Computed values

double perovskite barium indium tantalate, temperature: 300 K | DFT (r2SCAN) | wavenumber below which modes carry 50% of the heat in a polycrystal with 100 nm grains 120 cm-1 | wavenumber below which modes carry 90% of the heat in a polycrystal with 100 nm grains 295 cm-1
KGdGeS<sub>4</sub> [No. 4], temperature: 600 K | r²SCAN+rVV10 | frequency at which the normalised accumulated lattice thermal conductivity reaches 50% 32 cm-1 | frequency at which the normalised accumulated lattice thermal conductivity reaches 90% 100 cm-1
fibrous red phosphorus, mobile electrons | HSE06 with spin–orbit coupling | Seebeck coefficient at 300 K and a carrier concentration of 1e+18 cm⁻³ -614 μV K⁻¹ | Seebeck coefficient at 300 K and a carrier concentration of 1e+19 cm⁻³ -416 μV K⁻¹ | Seebeck coefficient at 300 K and a carrier concentration of 1e+20 cm⁻³ -226 μV K⁻¹ | Seebeck coefficient at 300 K and a carrier concentration of 1e+21 cm⁻³ -59 μV K⁻¹
strontium hafnium oxide (Sr<sub>2</sub>Hf<sub>3</sub>O<sub>8</sub>) [No. 12] | DFT (r2SCAN) | average Sr vibrational frequency ω<sub>av</sub> 146 cm-1 | average Hf vibrational frequency ω<sub>av</sub> 160 cm-1 | average O vibrational frequency ω<sub>av</sub> 432 cm-1